Computed values

Within HSE06 hybrid DFT, Sr₃La₂Sb₄ (Pc, no. 7) is found to have a net spin moment of 0.00 Bohr magnetons per atom.
Within r2SCAN meta-GGA, ScTi₄N₅ (R3̄m, no. 166) is found to have a net spin moment of 0.00 Bohr magnetons per atom.